Zr2SiAsS2 [P-4m2] by DFT-r2SCAN → nearest neighbours (Si–As) 2.57 Å, nearest neighbours (Zr–S) 2.72 Å
Np2URb3S6 [C2/m] by r2SCAN+rVV10 → mean electron effective mass 0.36 electron masses
Ti2ZnSe4 [Fd-3m] by DFT-r2SCAN → reflectance (450 nm) 33 %, reflectance (550 nm) 32 %, reflectance (633 nm) 29 %, reflectance (650 nm) 28 %
SnSr [Pnma] by DFT-r2SCAN → permittivity at 633 nm (ε1) 17, permittivity at 633 nm (ε2) 20
MgScGe2 [P4/mmm] by DFT-r2SCAN → absorption of a small sphere in water (400 to 700 nm) 16 μm²/μm³, absorption of a small sphere in water (700 to 1350 nm) 3.8 μm²/μm³
RaMn2As2 [I4/mmm] by r2SCAN+rVV10 → mean Bader charge (Ra) 1.40 e, mean Bader charge (Mn) 0.77 e, mean Bader charge (As) -1.47 e
Re2CuAgO8 [C2/m] by r2SCAN+rVV10 → mean Bader basin volume (Ag) 24.9 Å³, mean Bader basin volume (Cu) 10.5 Å³, mean Bader basin volume (Re) 11.7 Å³, mean Bader basin volume (O) 15.5 Å³
C4H3BrClN3 [P21/c] by r2SCAN+rVV10 → quadrupole coupling size (Cl) 67.3 MHz, highest NQR line (Cl) 33.9 MHz
PaNi2Tl3O6 [C2/m] by r2SCAN+U → hole mass (normal to the ab plane) 1.3 m_e, hole mass (along b) 1.6 m_e, hole mass (along a) 2.6 m_e
CsRbFe2Se4 [C2] by r2SCAN+rVV10 → formation energy -0.95 eV per atom
AlCu2S3 [Imm2] by DFT-r2SCAN → bulk modulus 86 GPa
PtY4S2 [Cmcm] by DFT-r2SCAN → net magnetic moment 0.06 μB per atom
NbIrZnO6 [P42nm] by r2SCAN shifted to the HSE06 gap → refractive index at long wavelengths 2.87, electronic permittivity 8.22, refractive index at 589 nm 3.49, birefringence at long wavelengths 0.102, birefringence at 589 nm 0.291, onset of direct absorption at 1 per μm 1.49 eV
Bi2O(SeO4)2 [P-1] by DFT-r2SCAN → volume 14.9 Å³ per atom
Au5CuPd [Cmmm] by DFT-r2SCAN → mean interband ε2 from 800 to 2500 nm 23
Pd2LaAsP [P4/nmm] by DFT-r2SCAN → shear modulus 42.8 GPa, Young's modulus 115 GPa, Poisson ratio 0.35, density 8.08 g/cm³, hydrostatic bulk modulus 124 GPa, universal anisotropy index 0.35